First-principles data

La$_2$SbSe (R$\bar{3}$m) | HSE06 hybrid DFT | density of states N(E) averaged over approximately E$_F$ ± 0.2 eV 0.355 states/eV per atom | average v$_F$ 6.995 10⁵ m/s
GaH$_{12}$NSn$_3$ (R3m) | vdW-DF2 | V/N 16.1 A^3/atom
As$_4$O$_3$S (P1) | r2SCAN+D3(BJ) | incompressibility 25 GPa
CMgZr$_2$ (R$\bar{3}$m) | RPA@r2SCAN | enthalpy of formation -0.55 eV per atom
Ba$_2$Nb$_2$O$_7$ (C2/m), +3% uniaxial strain along [010] | r2SCAN+D3(BJ) (remark: without LO-TO splitting) | ω$_{max}$(Γ) 895 cm^-1
Co$_2$IrV$_3$ (C2/m) | DFT-LDA (remark: doubtful: it includes the strain energy of another functional's geometry) | energy of mixing ΔE$_{mix}$ (reference states: VIr and VCo, both in space group P4/mmm) -1.596 meV per atom
MgNiO$_2$ (I4$_1$/amd) | r2SCAN+SOC (remark: not the ground state) | net spin moment 0.50 μB per atom
CuTiW (I4mm) | HSE06 hybrid DFT | enthalpy of formation 0.34 eV per atom